{"formula": "Hf₂S₄Se₂Ta", "sg": "No. 8", "xc": "DFT (LDA)", "remark": "doubtful: it includes the strain energy of another functional's geometry", "formation enthalpy [eV atom⁻¹]": -1.25}
{"formula": "Co₃FeMnNi₂Pt", "sg": "No. 10", "xc": "DFT (r2SCAN)", "formation enthalpy [eV atom⁻¹]": -0.16}
{"formula": "CSnTi₃", "sg": "No. 127", "xc": "PET-MAD-S 1.6 (machine-learned potential)", "remark": "doubtful", "formation enthalpy [eV atom⁻¹]": -0.73}
{"formula": "Al₅RhRu₄", "sg": "No. 123", "xc": "PET-OMAD-S (machine-learned potential)", "formation enthalpy [eV atom⁻¹]": -0.74}
{"formula": "Au₅Ga₂PbSn", "sg": "No. 8", "xc": "r2SCAN+SOC", "remark": "doubtful: it includes the strain energy of another functional's geometry", "formation enthalpy [eV atom⁻¹]": -0.13}
{"formula": "Ca₂InIr₂", "sg": "No. 127", "xc": "OFR2", "remark": "doubtful: it includes the strain energy of another functional's geometry", "formation enthalpy [eV atom⁻¹]": -0.42}
{"formula": "Ge₂O₃", "sg": "No. 148", "case": "free-standing 2D crystal, 1L nanosheet", "xc": "r2SCAN+rVV10", "formation enthalpy [eV atom⁻¹]": -1.62}
{"formula": "S₃Se₅Sn₃Ti", "sg": "No. 6", "xc": "r2SCAN+rVV10", "remark": "doubtful: it includes the strain energy of another functional's geometry", "formation enthalpy [eV atom⁻¹]": -0.68}
{"formula": "Al₉Co₄Ni₂", "sg": "No. 146", "xc": "DFT (r2SCAN)", "formation enthalpy [eV atom⁻¹]": -0.48}
{"formula": "At₃La", "sg": "No. 63", "case": "free-standing 2D crystal, 1L nanosheet", "xc": "HSE06+D3(BJ)", "remark": "doubtful: it includes the strain energy of another functional's geometry", "formation enthalpy [eV atom⁻¹]": -1.64}
{"formula": "As₄LaPd₄Sr₃", "sg": "No. 12", "xc": "hybrid DFT (HSE06)", "formation enthalpy [eV atom⁻¹]": -1.21}
{"formula": "Ti7C2N5", "sg": "R-3m", "xc": "hybrid DFT (HSE06)", "formation enthalpy [eV atom⁻¹]": -1.63}
{"formula": "AgCu", "sg": "No. 166", "xc": "DFT-PBEsol", "formation enthalpy [eV atom⁻¹]": 0.09}
{"formula": "Tl2SnF2Br2Cl2", "sg": "C2/m", "xc": "DFT (LDA)", "remark": "doubtful: it includes the strain energy of another functional's geometry", "formation enthalpy [eV atom⁻¹]": -1.67}
{"formula": "Hg₂MgTe₅Zn₂", "sg": "No. 160", "xc": "PET-OMAD-S (machine-learned potential)", "formation enthalpy [eV atom⁻¹]": -0.36}
{"formula": "Bi₄O₁₂Si₃", "sg": "No. 220", "xc": "DFT-PBEsol", "formation enthalpy [eV atom⁻¹]": -2.11}
{"formula": "RhRuTiZn", "sg": "No. 99", "xc": "r2SCAN+SOC", "formation enthalpy [eV atom⁻¹]": -0.64}
{"formula": "CaCoGa₄", "sg": "No. 63", "xc": "DFT (r2SCAN)", "formation enthalpy [eV atom⁻¹]": -0.34}
{"formula": "Zr2BTe", "sg": "P63/mmc", "xc": "hybrid DFT (HSE06)", "remark": "doubtful: it includes the strain energy of another functional's geometry", "formation enthalpy [eV atom⁻¹]": -0.98}
{"formula": "Cu₂RuY₄Zn", "sg": "No. 166", "xc": "DFT (r2SCAN)", "formation enthalpy [eV atom⁻¹]": -0.33}
{"formula": "CdS₂SeZn₂", "sg": "No. 186", "xc": "vdW-DF3-opt2", "remark": "doubtful: it includes the strain energy of another functional's geometry", "formation enthalpy [eV atom⁻¹]": -0.74}
{"formula": "CdLa₃Pt₄Zn₃", "sg": "No. 8", "xc": "DFT-PBEsol", "formation enthalpy [eV atom⁻¹]": -0.81}
{"formula": "Ge₃O₂Sc₄Y₂", "sg": "No. 139", "xc": "hybrid DFT (HSE06)", "formation enthalpy [eV atom⁻¹]": -1.79}
{"formula": "F₆InPt", "sg": "No. 12", "xc": "HSE06+D3(BJ)", "remark": "doubtful: it includes the strain energy of another functional's geometry", "formation enthalpy [eV atom⁻¹]": -1.72}